Computed values

At the r2SCAN+rVV10 on rev-vdW-DF2 geometries level, an ordered monolayer of the carboxylic acid C13H26O2 (R-COOH → RCOO* + H*, R = dodecyl, H* on a surface anion) on bare GeO₂(110) in the rutile structure (grafting density 3.74 molecules/nm², 2 per simulation cell) (remark: this kind of calculation missed its lab check; sensitive to the slab's thickness; such changes were mostly too negative) shows a Φ_coated − Φ_uncoated (step in E_vac at zero band bending) of -2.57 eV.
At the rev-vdW-DF2 level, an ordered monolayer of the alkyne C12H5F17 (R-C≡CH → RCC* + ½ H2, R = 1H,1H,2H,2H-perfluorodecyl) on Al(111) (clean surface) (grafting density 2.9 molecules/nm², 1 per simulation cell) (remark: this kind of calculation missed its lab check; such changes were mostly too negative; a thicker slab binds a little more weakly) shows a WF shift vs. uncoated substrate of 0.37 eV.
According to r2SCAN+rVV10 on rev-vdW-DF2 geometries, an ordered monolayer of the sulfonic acid C10H5F17O3S (R-SO3H → RSO3* + H*, R = 1H,1H,2H,2H-perfluorodecyl, H* on a surface anion) on bare SnO₂(110) in the rutile structure (grafting density 1.86 molecules/nm², 2 per simulation cell) (remark: this kind of calculation missed its lab check; sensitive to the slab's thickness; such changes were mostly too negative) has a Φ_coated − Φ_uncoated (step in E_vac at zero band bending) of -0.80 eV.
At the BEEF-vdW on rev-vdW-DF2 geometries level, an ordered monolayer of the amine C10H6F17N (R-NH2 → RNH2*, R = 1H,1H,2H,2H-perfluorodecyl) on bare hexagonal La2O3(0001) (2.99 molecules per nm², 2 per cell) (remark: this kind of calculation missed its lab check; such changes were mostly too negative) shows a Φ_coated − Φ_uncoated (step in E_vac at zero band bending) of -0.22 eV.
According to r2SCAN+rVV10 on rev-vdW-DF2 geometries, an ordered monolayer of the carboxylic acid C13H10O2 (R-COOH → RCOO* + ½ H2, R = biphenyl-4-yl) on Ir(111) (clean surface) (grafting density 5.24 molecules/nm², 2 per simulation cell) (remark: this kind of calculation missed its lab check; such changes were mostly too negative) has a WF shift vs. uncoated substrate of -2.52 eV.
According to BEEF-vdW on rev-vdW-DF2 geometries, an ordered monolayer of the phosphonic acid C6H2F5O3P (R-PO(OH)2 → RPO3H* + H*, R = pentafluorophenyl, H* on a surface anion) on bare (001)-oriented monoclinic HfO₂ surface (grafting density 3.79 molecules/nm², 2 per simulation cell) (remark: this kind of calculation missed its lab check; such changes were mostly too negative; the surface may rebuild to a lower form; protons moved, so the layer isn't quite the equation's product; includes a rearrangement of the surface) has a Φ_coated − Φ_uncoated (step in E_vac at zero band bending) of -0.39 eV.
According to BEEF-vdW on rev-vdW-DF2 geometries, an ordered monolayer of the amine C10H6F17N (R-NH2 → RNH2*, R = 1H,1H,2H,2H-perfluorodecyl) on bare GaN(10-10) (3.04 molecules per nm², 1 per cell) (remark: this kind of calculation missed its lab check; such changes were mostly too negative; protons moved, so the layer isn't quite the equation's product) has a Φ_coated − Φ_uncoated (step in E_vac at zero band bending) of 0.26 eV.
At the rev-vdW-DF2 level, an ordered monolayer of the carboxylic acid C7H6O2 (R-COOH → RCOO* + ½ H2, R = phenyl) on clean θ-TaN(0001) (Ta-terminated) (grafting density 4.48 molecules/nm², 2 per simulation cell) (remark: this kind of calculation missed its lab check; such changes were mostly too negative; a carboxylate has bent over, and binds through its carbon too; a packing with broken molecules is lower, so the layer may not last) shows a WF shift vs. uncoated substrate of -1.67 eV.
At the BEEF-vdW on rev-vdW-DF2 geometries level, an ordered monolayer of the phosphonic acid C18H39O3P (R-PO(OH)2 → RPO3H* + ½ H2, R = octadecyl) on Ti(0001) (clean surface) (grafting density 4.49 molecules/nm², 1 per simulation cell) (remark: this kind of calculation missed its lab check; r2SCAN+rVV10's magnetism here may be an artefact; such changes were mostly too negative; without spin, though the layer may be magnetic) shows a WF shift vs. uncoated substrate of -1.99 eV.
At the BEEF-vdW on rev-vdW-DF2 geometries level, an ordered monolayer of the carboxylic acid C19H38O2 (R-COOH → RCOO* + ½ H2, R = octadecyl) on Co(0001) (clean surface) (grafting density 5.44 molecules/nm², 2 per simulation cell) (remark: this kind of calculation missed its lab check; such changes were mostly too negative) shows a WF shift vs. uncoated substrate of -1.36 eV.
According to rev-vdW-DF2, an ordered monolayer of the phosphonic acid C12H27O3P (R-PO(OH)2 → RPO3H* + ½ H2, R = dodecyl) on Ru(0001) (clean surface) (grafting density 3.17 molecules/nm², 1 per simulation cell) (remark: this kind of calculation missed its lab check; such changes were mostly too negative) has a WF shift vs. uncoated substrate of -2.08 eV.
At the r2SCAN+rVV10 on rev-vdW-DF2 geometries level, an ordered monolayer of the carboxylic acid C13H23F3O2 (R-COOH → RCOO* + H*, R = 12,12,12-trifluorododecyl, H* on a surface anion) on clean AlN(10-10) surface (grafting density 3.24 molecules/nm², 1 per simulation cell) (remark: this kind of calculation missed its lab check; such changes were mostly too negative) shows a Φ_coated − Φ_uncoated (step in E_vac at zero band bending) of -0.65 eV.
According to optB88-vdW on rev-vdW-DF2 geometries, an ordered monolayer of the phosphonic acid C10H6F17O3P (R-PO(OH)2 → RPO3* + H2, R = 1H,1H,2H,2H-perfluorodecyl) on Rh(111) (clean surface) (grafting density 2.68 molecules/nm², 1 per simulation cell) (remark: this kind of calculation missed its lab check; such changes were mostly too negative; noisy by about 0.05 eV) has a WF shift vs. uncoated substrate of 1.02 eV.
At the r2SCAN+rVV10 on rev-vdW-DF2 geometries level, an ordered monolayer of the carboxylic acid C7H6O2 (R-COOH → RCOO* + H*, R = phenyl, H* on a surface anion) on uncoated wurtzite-phase ZnO (10-10) (grafting density 2.98 molecules/nm², 1 per simulation cell) (remark: this kind of calculation missed its lab check; such changes were mostly too negative) shows a Φ_coated − Φ_uncoated (step in E_vac at zero band bending) of -0.84 eV.
According to rev-vdW-DF2, an ordered monolayer of the carboxylic acid C5H10O2 (R-COOH → RCOO* + ½ H2, R = butyl) on bare WC(0001), ending in W (grafting density 3.9 molecules/nm², 2 per simulation cell) (remark: this kind of calculation missed its lab check; such changes were mostly too negative; a carboxylate has bent over, and binds through its carbon too) has a WF shift vs. uncoated substrate of -1.24 eV.
According to r2SCAN+rVV10 on rev-vdW-DF2 geometries, an ordered monolayer of the sulfonic acid C6H6O3S (R-SO3H → RSO3* + ½ H2, R = phenyl) on Ni(111) (clean surface) (grafting density 3.21 molecules/nm², 1 per simulation cell) (remark: this kind of calculation missed its lab check; such changes were mostly too negative) has a WF shift vs. uncoated substrate of -0.62 eV.